Computed values

Task: estimate the r2SCAN meta-GGA result for LiAlO2(110) surface in I-42d, #122.
Answer: adsorption energy of the undissociated H2 molecule with the r²SCAN meta-GGA -0.28 eV

Task: estimate the r2SCAN meta-GGA result for Ti3InO(130) surface in Cmcm, #63.
Answer: adsorption energy of the undissociated H2 molecule with the r²SCAN meta-GGA -0.60 eV

Task: estimate the r2SCAN meta-GGA result for RbGaGeAs4(001) surface in Pnma, #62.
Answer: adsorption energy of the undissociated H2 molecule with the r²SCAN meta-GGA -0.08 eV

Q: What does r2SCAN meta-GGA give for Bi2Si3O9(0001) surface in P63/m, #176?
A: The adsorption energy of the undissociated H2 molecule with the r²SCAN meta-GGA is -0.05 eV.